With ωB97M-V//PBE0-D3(BJ), we obtain for gaseous Pt(iPr-fmd)2 (iPr-fmd: N,N'-diisopropylformamidinato) a spin multiplicity of the lowest-energy spin state of 1. With ωB97M-V//ωB97X-D3(BJ), we obtain for gaseous CFCl (name: chlorofluoromethylene) a ground-state 2S + 1 value of 1. Calculations on gaseous Ir(cyclo[CH2CH2CHCHCH2CHCHCH])(acac) (acac: acetylacetonate) with ωB97M-V//ωB97X-D3(BJ) yield a 2S + 1 of the lowest-energy spin state of 2. With ωB97M-V//ωB97X-D3(BJ), we obtain for gaseous PdOCl⁻ (anion of: chlorooxopalladium) a ground-state 2S + 1 value of 3. Calculations on gaseous RhOCl(PF3) with ωB97M-V//ωB97X-D3(BJ) yield a 2S + 1 of the lowest-energy spin state of 3. Calculations on gaseous W(N(CH3)2)Cl4 with ωB97M-V//ωB97X-D3(BJ) yield a 2S + 1 of the lowest-energy spin state of 2. With ωB97M-V//ωB97X-D3(BJ), we obtain for gaseous WCl(NH2)⁺ (cation of: amidochlorotungsten) a ground-state 2S + 1 value of 4. With ωB97M-V//PBE0-D3(BJ), we obtain for gaseous TaEt a spin multiplicity of the lowest-energy spin state of 3. Calculations on gaseous VO⁻ (anion of: vanadium monoxide) with ωB97M-V//ωB97X-D3(BJ) yield a ground-state 2S + 1 value of 3. Calculations on gaseous Mn(CO)4⁻ (anion of: tetracarbonylmanganese) with ωB97M-V//ωB97X-D3(BJ) yield a ground-state 2S + 1 value of 3. With ωB97M-V//ωB97X-D3(BJ), we obtain for gaseous Ni(allyl)2⁺ (cation of: bis(allyl)nickel) a ground-state 2S + 1 value of 2. Calculations on gaseous Nb(O)H⁺ (cation of: hydridooxoniobium) with ωB97M-V//ωB97X-D3(BJ) yield a ground-state 2S + 1 value of 2. With ωB97M-V//PBE0-D3(BJ), we obtain for gaseous GeMe2 (remark: a structure keeps a stray imaginary mode) a spin multiplicity of the lowest-energy spin state of 1. Calculations on gaseous V(OH)4⁻ (anion of: tetrahydroxovanadium) with ωB97M-V//ωB97X-D3(BJ) yield a ground-state 2S + 1 value of 3. Calculations on gaseous Hf(MeCp) (name: (methylcyclopentadienyl)hafnium) with ωB97M-V//ωB97X-D3(BJ) yield a ground-state 2S + 1 value of 2. With ωB97M-V//ωB97X-D3(BJ), we obtain for gaseous Mn(OH)⁺ (cation of: hydroxomanganese) a ground-state 2S + 1 value of 6. Calculations on gaseous Ir(Me-amd)⁺ (cation of: (N,N'-dimethylacetamidinato)iridium) with ωB97M-V//ωB97X-D3(BJ) yield a ground-state 2S + 1 value of 2. With ωB97M-V//PBE0-D3(BJ), we obtain for gaseous Ni(acac)2 (acac: acetylacetonato) (remark: spin-contaminated; a ground state's spin is unsure) a spin multiplicity of the lowest-energy spin state of 1. With ωB97M-V//ωB97X-D3(BJ), we obtain for gaseous PbH3⁻ (anion of: lead trihydride) a ground-state 2S + 1 value of 1. With ωB97M-V//ωB97X-D3(BJ), we obtain for gaseous NiCl2(SMe2) (name: dichloro(dimethyl sulfide)nickel) a ground-state 2S + 1 value of 3. Calculations on gaseous Rh(thd)(cod) (cod: 1,5-cyclooctadiene, thd: 2,2,6,6-tetramethyl-3,5-heptanedionato) with ωB97M-V//PBE0-D3(BJ) yield a spin multiplicity of the lowest-energy spin state of 1. With ωB97M-V//ωB97X-D3(BJ), we obtain for gaseous InMe(CF3)⁻ (anion of: methyl(trifluoromethyl)indium) a ground-state 2S + 1 value of 1. Calculations on gaseous IrCp(SMe2)⁻ (anion of: (cyclopentadienyl)(dimethyl sulfide)iridium) with ωB97M-V//ωB97X-D3(BJ) yield a ground-state 2S + 1 value of 2. Calculations on gaseous Si(OH)2 with ωB97M-V//PBE0-D3(BJ) yield a spin multiplicity of the lowest-energy spin state of 1.